formula & case & method & remark & ⁶⁷Zn quadrupole coupling constant (C_Q) [MHz] & η$_{Q}$ \\
\hline
amorphous InGaZnO4 & Zn atom (neighbours O at 1.90, 1.91 and 2.12 Å; H at 1.63 Å; nearest metal Ga at 3.00 Å; 1.63 Å from the defect) at an O vacancy holding two H (charge 0; as two H on metals; the missing O was bonded to 2 Ga and 1 Zn; nearest metals Ga at 1.7 Å, Ga at 1.9 Å, Zn at 2.0 Å, Zn at 3.8 Å and In at 3.9 Å) & r2SCAN & such values missed their lab check; a learned potential made the glass & 31.0 & 0.60 \\